DFT results

| Compound | Space group | Method | Remark | Largest atomic moment [μB] | Magnetisation [T] | Lead of parallel spins over the best other order [meV per magnetic atom] |
|---|---|---|---|---|---|---|
| FeAl2O4 | Imma | r²SCAN+U | - | 3.41 | 0.00 | -33 |
| Mn4Ce4O11 | Pm | r²SCAN+U | the magnetic order is undecided | 4.01 | 0.19 | -22 |